We ran HISS on interstitial oxygen in low-density amorphous InGaZnO4 (4.75 g/cm³) (at a site where it rests at charge 0 as a peroxide ion, with O bonded to Ga at 1.89 Å, In at 2.15 Å, and O bonded to Zn at 2.05 Å, In at 2.22 Å) (remark: a learned potential made the glass; not checked against measurements, and a related check on crystals missed; one site in one model; includes a lasting rearrangement of the glass) and found that its (−2/0) level's depth below the conduction band minimum is 1.57 eV and its (−2/0) level relative to the valence band maximum is 1.89 eV.

We ran DD-PBE0 on self-trapped holes (a peroxide at charge +2) in amorphous In-Ga oxide (In:Ga = 3:1) (on atoms within a few Å of an O site at the top of the valence band, originally bonded to Ga at 2.03 Å, In at 2.08 Å, In at 2.08 Å) (remark: a learned potential made the glass; not checked against measurements, and a related check on crystals missed; a single hole may be bound too weakly; one site in one model) and found that its (+1/+2) level's depth below the conduction band minimum is 1.14 eV, its (0/+1) level's depth below the conduction band minimum is 1.85 eV, its (+1/+2) level relative to the valence band maximum is 1.85 eV and its (0/+1) level relative to the valence band maximum is 1.14 eV.